DFT results

Task: estimate the r²SCAN result for cubic CaCrO₃ (Pm3̄m, cubic) (remark: not the ground state).
Answer: magnetic moment 0.40 μB/atom

Task: estimate the LDA result for tetragonal MnFe₄Al₃ (P4/mmm, tetragonal) (remark: doubtful).
Answer: lowest optical phonon at the zone centre (negative if imaginary) 135.1 cm⁻¹